DFT results

[r2SCAN] amorphous InGaZnO4 quenched at 3 K/ps, In atom (bonded to 4 O and 1 H; to 4 O without the defect; 1.85 Å from the defect) at an O vacancy holding one H (charge -1; as H on metal; the missing O was bonded to 2 Ga and 1 Zn; nearest metals Zn at 1.4 Å, Ga at 1.4 Å, Ga at 2.0 Å, Zn at 3.4 Å and Zn at 3.7 Å) (remark: not checked against measurements; a learned potential made the glass; it may ionize in a larger cell; metals trap two of the electrons, and in HSE06 such forms are almost never as stable as charge +1; without the cell's charged background, about 0.2 eV higher per unit of positive charge; with the core hole its sign may differ): initial-state In 1s binding-energy shift (relative to its element's mean in the defect-free film) = 0.14 eV, initial-state In 1s binding-energy shift (relative to the same atom without the defect) = -0.47 eV